MoF6 adsorbed on a full inhibitor layer of bis(dimethylamino)dimethylsilane (bound by SiMe2(NMe2)2 → SiC6H17N2* + ½ H2; 2.0 per nm²) on bare Mo(110) (1.54 nm² cell) was studied in transition-state theory on rev-vdW-DF2//r2SCAN+rVV10 (remark: not checked against measurements; the adsorbed precursor is ionized, so this holds only at about one per cell; with estimated vibrations), where its Arrhenius parameter Ea of molecular desorption at 400 °C equals 2.03 eV, its log10(k_des/s⁻¹) for molecular desorption at 250 °C equals -4.3, its log10(k_des/s⁻¹) for molecular desorption at 400 °C equals 0.1 and its log10(k_des/s⁻¹) for molecular desorption at 550 °C equals 2.9.